Computed values

Formula	Space group	Theory	Result
GdPt$_{9}$ intermetallic	No. 166	GGA-PBE	atomic volume 17.3 Å^3/atom
CsHgI$_{3}$ (cesium mercury iodide)	No. 62	r2SCAN+rVV10	atomic volume 42.8 Å^3/atom
Co$_{2}$TaSn intermetallic	No. 139	GGA-PBE	maximum atomic magnetic moment μ$_{max}$ 0.75 μB; J$_{s}$ 0.28 T; absolute spin polarisation at the Fermi level 28 %; energy gain of the FM state over the most stable alternative spin configuration 18 meV per magnetic atom
Sr$_{4}$ZnTiOs$_{2}$O$_{12}$	No. 2	r²SCAN	ρ 7.02 g cm⁻³; energy above the convex hull of competing phases -11 meV atom⁻¹; cohesive energy per atom 5.66 eV/atom